Ba4Mg2PdAuSn4 (Imm2) by PBEsol -> mean density of states in a window of roughly ±0.4 eV centred on E_F 0.816 states/eV per atom, arithmetic mean of the Voigt and Reuss shear moduli 13.11 GPa, Young's modulus E in the Hill approximation 34.85 GPa, ν (Hill average) 0.330, aggregate compressional wave velocity V_P 2.929 km/s, isotropic aggregate V_S 1.476 km/s
V₂MoCo₉ (P3̄m1, #164) by LDA -> mean density of states in a window of roughly ±0.4 eV centred on E_F 0.993 states/eV per atom
VW₂NbSi₈ (P4/mmm, #123) by BEEF-vdW -> mean density of states in a window of roughly ±0.4 eV centred on E_F 0.278 states/eV per atom
CoSi₂ (I4/mcm, #140), cell parameters taken from CoGe₂ by SG4 -> mean density of states in a window of roughly ±0.4 eV centred on E_F 0.430 states/eV per atom, highest Γ-point phonon frequency of the simulation cell 335.4 cm^-1
Ti₃NbRu (R3m, #160) by LDA -> mean density of states in a window of roughly ±0.4 eV centred on E_F 1.071 states/eV per atom, enthalpy of mixing ΔH_mix from the R3̄m end members Ti₄Ru and Nb₄Ru -6.796 meV atom⁻¹
NiPt2Fe (P4/mmm) by TM -> mean density of states in a window of roughly ±0.4 eV centred on E_F 0.826 states/eV per atom, spin polarization near the Fermi level -55.91 %, maximum local spin moment 3.228 μB
ZrSnPt₆ (Fm3̄m, #225) by LDA -> mean density of states in a window of roughly ±0.4 eV centred on E_F 0.271 states/eV per atom, enthalpy of mixing ΔH_mix from the Pm3̄m end members ZrPt₃ and SnPt₃ 32.67 meV atom⁻¹
SnGe₅SiC (Pm, #6) by optB88-vdW -> mean density of states in a window of roughly ±0.4 eV centred on E_F 0.098 states/eV per atom
HfTiAuCu (P4mm, #99) by vdW-DF-cx -> mean density of states in a window of roughly ±0.4 eV centred on E_F 0.564 states/eV per atom
Mg₂RuGa₃ (R3̄m, #166) by OFR2 -> mean density of states in a window of roughly ±0.4 eV centred on E_F 0.392 states/eV per atom
Zr₂WMo₃N₆ (P312, #149) by r²SCAN+SOC -> mean density of states in a window of roughly ±0.4 eV centred on E_F 0.314 states/eV per atom
SrCaPtAg (C2, #5) by PBEsol -> mean density of states in a window of roughly ±0.4 eV centred on E_F 0.425 states/eV per atom, highest Γ-point phonon frequency of the simulation cell 185.3 cm^-1
Ta₄Cu₂Ni (Cmmm, #65) by PBEsol -> mean density of states in a window of roughly ±0.4 eV centred on E_F 0.885 states/eV per atom, highest Γ-point phonon frequency of the simulation cell 316.4 cm^-1, enthalpy of mixing ΔH_mix from the P6/mmm end members Ta₄Cu₃ and Ta₄Ni₃ 15.68 meV atom⁻¹
GdCo2Si2 (I4/mmm) by PBEsol -> mean density of states in a window of roughly ±0.4 eV centred on E_F 0.616 states/eV per atom, highest Γ-point phonon frequency of the simulation cell 402.7 cm^-1, maximum local spin moment 7.029 μB
Al₄N₃As (Cm, #8) by r²SCAN+SOC -> mean density of states in a window of roughly ±0.4 eV centred on E_F 0.033 states/eV per atom
TbMn2Si2 (I4/mmm) by r2SCAN (remark: not the ground state; doubtful: the cell isn't fully relaxed) -> mean density of states in a window of roughly ±0.4 eV centred on E_F 1.036 states/eV per atom, spin polarization near the Fermi level -60.11 %, maximum local spin moment 5.998 μB; vs experiment: ordered moment = 9 μB (for Tb)
Nb₃Ru (C2/m, #12) by LDA -> mean density of states in a window of roughly ±0.4 eV centred on E_F 0.634 states/eV per atom
Ca₃La₂ (C2/m, #12) by PBEsol -> mean density of states in a window of roughly ±0.4 eV centred on E_F 1.399 states/eV per atom
BaMnCoP₂ (I4̄m2, #119) by PBEsol -> mean density of states in a window of roughly ±0.4 eV centred on E_F 0.619 states/eV per atom
W₂Sn₂Te₅Se₃ (Pm, #6) by rVV10 -> mean density of states in a window of roughly ±0.4 eV centred on E_F 0.397 states/eV per atom
TiMnAu₄ (Cmmm, #65) by r²SCAN+rVV10 -> mean density of states in a window of roughly ±0.4 eV centred on E_F 0.373 states/eV per atom, spin polarization near the Fermi level 19.64 %, maximum local spin moment 4.324 μB, enthalpy of mixing ΔH_mix from the I4/mmm end members MnAu₂ and TiAu₂ -8.281 meV atom⁻¹
Ta2Nb2NiPd (P4mm) by HISS -> mean density of states in a window of roughly ±0.4 eV centred on E_F 0.609 states/eV per atom, enthalpy of mixing ΔH_mix from the P4/nmm end members TaNbPd and TaNbNi 5.438 meV atom⁻¹
V5Zn (Cmmm) by PBEsol -> mean density of states in a window of roughly ±0.4 eV centred on E_F 1.144 states/eV per atom
Ta6W4CuRh (I4/mmm) by HSE06 -> mean density of states in a window of roughly ±0.4 eV centred on E_F 0.556 states/eV per atom, highest Γ-point phonon frequency of the simulation cell 213.9 cm^-1, enthalpy of mixing ΔH_mix from the P4/mmm end members Ta₃W₂Cu and Ta₃W₂Rh -5.713 meV atom⁻¹